Simulation summary

| crystal | symmetry | system | method | remark | result |
|---|---|---|---|---|---|
| orthorhombic Zr5In3 | Fmmm, No. 69 | (1 1 0) surface plane, 12.7 Å film | GGA-PBEsol | - | workfunction 4.19 eV |
| clinopyroxene CaZnGe2O6 | - | (0 0 1) surface plane, 5.2 Å film | HISS | - | ionisation energy 8.15 eV |
| NaAuC2 | P4/mmm | - | AFQMC | - | cohesive energy 4.715 eV per atom |
| tetragonal ZrIr2Pd | P4/mmm, No. 123 | neutral Ir antisite on the Zr site, 32-atom cell | HSEsol | - | D(E) averaged from about 0.4 eV below to about 0.4 eV above E_F 0.697 states/eV per atom |
| monoclinic Hf6O | C2/m, No. 12 | - | r²SCAN+rVV10 | - | D(E) averaged from about 0.4 eV below to about 0.4 eV above E_F 0.568 states/eV per atom |
| monoclinic Ag5Cu2 | C2/m, No. 12 | neutral vacancy on the Cu sublattice, 35-atom cell | HSE12s | - | D(E) averaged from about 0.4 eV below to about 0.4 eV above E_F 0.235 states/eV per atom |
| cubic CsNa2Bi | Fm-3m, No. 225 | (1 1 0) surface plane, 11.5 Å film | r²SCAN+D3(BJ) | - | computed lowest direct bandgap 0.448 eV |
| TiNb2CN2 | I4/mmm | (110) surface, 8.7 Å film | EV93 | - | computed band gap 0.00 eV |
| CsPtF6 | - | thin film exposing the (11-20) face, about 8 Å thick (on the ordered crystal's own axes), with Cl for the outermost F | GGA-PBEsol | - | workfunction 6.97 eV |
| monoclinic Al3In2GaSe6 | Cm, No. 8 | - | PET-OMAD-S+D3(BJ) (machine-learned potential) | - | heat of formation -0.54 eV per atom |
| GeSi4 | I41/a | As substituting for Ge, 1 in 8 | OFR2 | doubtful: it includes the strain energy of another functional's geometry | substitution energy 0.53 eV |
| Zr6In2N | Fm-3m | (111) surface, 5.1 Å film | GGA-PBEsol | - | workfunction 4.14 eV |
| FrPbCO3F | P-6m2 | - | GGA-PBEsol | - | electron effective mass m* 0.50 m_0 |
| PdAg3 | - | (100) film, about 12 Å thick ({0001} on the underlying hexagonal axes), with Li for the outermost Ag | HSE06 hybrid DFT | - | D(E) averaged from about 0.2 eV below to about 0.2 eV above E_F 0.213 states/eV per atom |
| orthorhombic Sr2MgAu4In3 | C222, No. 21 | Pt atom occupying an Au lattice site (site 1 of 3), 1 in 12 | GGA-PBEsol | - | D(E) averaged from about 0.4 eV below to about 0.4 eV above E_F 0.481 states/eV per atom |
| orthorhombic CdVO3 | Pnma, No. 62 | (1 0 0) surface plane, 7.1 Å film | GGA-PBEsol | - | maximum site-projected spin moment 0.731 μ_B |